DFT results

crystal & space group & case & theory & result \\
\hline
HfMoN2 & #164 & (11-20) in-plane biaxial strain of +2%, no out-of-plane cell relaxation & PBE & avg. NN distance rNN 2.260 angstrom; shortest Hf nearest-neighbour distance 2.293 angstrom; longest Hf–X distance (X = first-shell neighbor) 2.299 angstrom \\
gallium(II) selenide (GaSe) & #194 & in the GaTe lattice & PBE+D3(BJ) & avg. NN distance rNN 2.529 angstrom; average distance from the Se site to its 3 nearest neighbors 2.576 angstrom \\
Fe3Co2Pd & #123 & in the Fe3Co2Ni lattice & PBEsol & avg. NN distance rNN 2.401 angstrom; average distance from the Pd site to its 14 nearest neighbors 2.663 angstrom \\
MgCaCl4 & - & nanosheet & PBEsol & avg. NN distance rNN 2.560 angstrom; vertical distance between the top and bottom atoms 2.929 angstrom; lattice parameter a 3.817 angstrom; b 13.31 angstrom; average distance from the Ca site to its 6 nearest neighbors 2.706 angstrom \\